First-principles data

* PtCrSnO6 (#102): DFT (r2SCAN) G 97.4 GPa, Young's modulus of elasticity 257 GPa, Poisson ratio (ν) 0.32, density ρ 7.88 g/cm^3, bulk modulus of elasticity 234 GPa, Ranganathan–Ostoja-Starzewski anisotropy index 2.2
* ScIrSn (P-62m): DFT (r2SCAN) G 48.3 GPa, Young's modulus of elasticity 129 GPa, Poisson ratio (ν) 0.34, density ρ 10.5 g/cm^3, bulk modulus of elasticity 120 GPa, Ranganathan–Ostoja-Starzewski anisotropy index 2.9
* Ca2Rh2In3Sn (#8): DFT (r2SCAN) G 31.8 GPa, Young's modulus of elasticity 83.2 GPa, Poisson ratio (ν) 0.31, density ρ 7.00 g/cm^3, bulk modulus of elasticity 71.2 GPa, Ranganathan–Ostoja-Starzewski anisotropy index 0.91
* Hf2RuB2 (#127): DFT (r2SCAN) G 171 GPa, Young's modulus of elasticity 412 GPa, Poisson ratio (ν) 0.20, density ρ 12.5 g/cm^3, bulk modulus of elasticity 231 GPa, Ranganathan–Ostoja-Starzewski anisotropy index 0.09
* SrCa2GeO (#123): DFT (r2SCAN) G 49.1 GPa, Young's modulus of elasticity 115 GPa, Poisson ratio (ν) 0.18, density ρ 3.79 g/cm^3, bulk modulus of elasticity 59.4 GPa, Ranganathan–Ostoja-Starzewski anisotropy index 0.11
* La4IrZn (#216): DFT (r2SCAN) G 18.5 GPa, Young's modulus of elasticity 49.5 GPa, Poisson ratio (ν) 0.34, density ρ 7.68 g/cm^3, bulk modulus of elasticity 50.5 GPa, Ranganathan–Ostoja-Starzewski anisotropy index 0.06
* Sr2LaBiO6 (#12): DFT (r2SCAN) G 44.0 GPa, Young's modulus of elasticity 117 GPa, Poisson ratio (ν) 0.33, density ρ 6.40 g/cm^3, bulk modulus of elasticity 116 GPa, Ranganathan–Ostoja-Starzewski anisotropy index 1.7
* TbH2Br (R-3m): r²SCAN+rVV10 G 25.4 GPa, Young's modulus of elasticity 62.9 GPa, Poisson ratio (ν) 0.24, density ρ 6.37 g/cm^3, bulk modulus of elasticity 33.5 GPa, Ranganathan–Ostoja-Starzewski anisotropy index 4.5
* Ni3Zn (#139): DFT (r2SCAN) G 80.1 GPa, Young's modulus of elasticity 211 GPa, Poisson ratio (ν) 0.32, density ρ 9.09 g/cm^3, bulk modulus of elasticity 192 GPa, Ranganathan–Ostoja-Starzewski anisotropy index 1.4
* PtAgBi2 (#164): r²SCAN+rVV10 G 23.9 GPa, Young's modulus of elasticity 65.6 GPa, Poisson ratio (ν) 0.37, density ρ 12.4 g/cm^3, bulk modulus of elasticity 85.8 GPa, Ranganathan–Ostoja-Starzewski anisotropy index 0.81
* CaPt2ZnAl (#119): DFT (r2SCAN) G 27.8 GPa, Young's modulus of elasticity 77.0 GPa, Poisson ratio (ν) 0.38, density ρ 9.34 g/cm^3, bulk modulus of elasticity 104 GPa, Ranganathan–Ostoja-Starzewski anisotropy index 0.26
* Ag5In (#155): DFT (r2SCAN) G 26.9 GPa, Young's modulus of elasticity 73.9 GPa, Poisson ratio (ν) 0.37, density ρ 10.1 g/cm^3, bulk modulus of elasticity 97.9 GPa, Ranganathan–Ostoja-Starzewski anisotropy index 0.41
* Nb5Mo4Zn (#123): DFT (r2SCAN) G 74.7 GPa, Young's modulus of elasticity 200 GPa, Poisson ratio (ν) 0.34, density ρ 9.16 g/cm^3, bulk modulus of elasticity 208 GPa, Ranganathan–Ostoja-Starzewski anisotropy index 0.30
* Ca8BiSb5 (#82): r²SCAN+rVV10 G 20.5 GPa, Young's modulus of elasticity 52.9 GPa, Poisson ratio (ν) 0.29, density ρ 4.47 g/cm^3, bulk modulus of elasticity 42.3 GPa, Ranganathan–Ostoja-Starzewski anisotropy index 0.49
* Mg3Zn4Ga4 (#71): DFT (r2SCAN) G 21.9 GPa, Young's modulus of elasticity 58.8 GPa, Poisson ratio (ν) 0.34, density ρ 5.35 g/cm^3, bulk modulus of elasticity 57.2 GPa, Ranganathan–Ostoja-Starzewski anisotropy index 2.1
* Al8O5(BO4)(BO3)3 (C2/m): DFT (r2SCAN) G 94.4 GPa, Young's modulus of elasticity 236 GPa, Poisson ratio (ν) 0.25, density ρ 2.96 g/cm^3, bulk modulus of elasticity 155 GPa, Ranganathan–Ostoja-Starzewski anisotropy index 0.37
* CaSn(H2PO2)6 (#148): r²SCAN+rVV10 G 10.3 GPa, Young's modulus of elasticity 25.6 GPa, Poisson ratio (ν) 0.25, density ρ 2.39 g/cm^3, bulk modulus of elasticity 16.4 GPa, Ranganathan–Ostoja-Starzewski anisotropy index 1.3
* Mg2Cu3Ge (#166): DFT (r2SCAN) G 63.4 GPa, Young's modulus of elasticity 158 GPa, Poisson ratio (ν) 0.24, density ρ 5.94 g/cm^3, bulk modulus of elasticity 102 GPa, Ranganathan–Ostoja-Starzewski anisotropy index 0.16
* Y2FePdC (#123): DFT (r2SCAN) G 53.9 GPa, Young's modulus of elasticity 139 GPa, Poisson ratio (ν) 0.28, density ρ 6.44 g/cm^3, bulk modulus of elasticity 107 GPa, Ranganathan–Ostoja-Starzewski anisotropy index 1.2
* CrPt2Cu (#123): DFT (r2SCAN) G 90.5 GPa, Young's modulus of elasticity 237 GPa, Poisson ratio (ν) 0.31, density ρ 15 g/cm^3, bulk modulus of elasticity 207 GPa, Ranganathan–Ostoja-Starzewski anisotropy index 0.58
* TaRhZn (#194): DFT (r2SCAN) G 64.9 GPa, Young's modulus of elasticity 177 GPa, Poisson ratio (ν) 0.36, density ρ 13.1 g/cm^3, bulk modulus of elasticity 213 GPa, Ranganathan–Ostoja-Starzewski anisotropy index 1.2
* HfCrSi (#62): DFT (r2SCAN) G 97.1 GPa, Young's modulus of elasticity 235 GPa, Poisson ratio (ν) 0.21, density ρ 9.04 g/cm^3, bulk modulus of elasticity 133 GPa, Ranganathan–Ostoja-Starzewski anisotropy index 0.75
* K3AuGe4 (#59): DFT (r2SCAN) G 10.3 GPa, Young's modulus of elasticity 26.7 GPa, Poisson ratio (ν) 0.30, density ρ 4.13 g/cm^3, bulk modulus of elasticity 20.1 GPa, Ranganathan–Ostoja-Starzewski anisotropy index 2.8
* Au2AgGa (#123): DFT (r2SCAN) G 9.0 GPa, Young's modulus of elasticity 26.2 GPa, Poisson ratio (ν) 0.46, density ρ 13.9 g/cm^3, bulk modulus of elasticity 116 GPa, Ranganathan–Ostoja-Starzewski anisotropy index 4.9